Computed values

Q: What does r²SCAN+rVV10 give for F2 adsorbed on the clean GaN(10-10) surface (coverage 1.01 per nm², reacted: split into 2 × F (on Ga), 1 F-F bond opened)?
A: The Ec^nl contribution to E_ads is -0.08 eV.